Computed values

YRu2AlSi [I4mm] / r2SCAN (remark: doubtful) / phonon resistivity ρph perpendicular to c at T = 300 K: 26.56 uOhm cm / ρph(300 K) along c: 94.06 uOhm cm / λep: 0.144 / mean free path le of conduction electrons at 300 K: 12.92 nm
MgGeZn2S4 [Pmm2] / MACE-MPA-0 (machine-learned potential) / atomic volume: 25.3 A^3/atom
Sr2SnO2Se2 [C2/m] / r2SCAN / atomic volume: 21.5 A^3/atom
Sr2CdAsSb [Cmc2_1], +1.5% biaxial (010) strain at constant perpendicular cell length / r2SCAN / lowest optical-branch frequency at the BZ center (negative for an imaginary mode): 50.66 cm^-1
Ti3S3Se2Te [R3], at a pressure of 0.5 GPa / r2SCAN+D3(BJ) / volume change: -1.495 %
SrSbBiO6 [P312] / PBEsol+D4 / me*: 0.43 m_e
RbNaZn2Sb2 [P-3m1], constrained to the RbNaZn2As2 lattice / AM05 / theoretical direct gap Eg,dir: 0.624 eV
Y3Ag2Ga [P4/mmm] / LDA / DOS near EF (about ±0.2 eV): 0.701 states/eV per atom